Pca2_1 Hf₀.₅Zr₀.₅O₂:Y with 6.25% Y on the cation sublattice and 1.56% compensating plus 3.12% uncompensated V_O on the O sublattice, stress-free, one Hf₁₅Zr₁₅Y₂O₆₁ SQS, homogeneous ferroelectric reversal along the tetragonal-mediated path
functional: HSE06 on r2SCAN+rVV10 geometries
calculated bandgap energy (at the transition state): 2.02 eV